crystal; space group; system; functional; average DOS within approximately ±0.2 eV of the Fermi level [states/eV per atom]
Ta4B3P; R-3m; on the lattice of Ta4C3P; optPBE-vdW; 0.404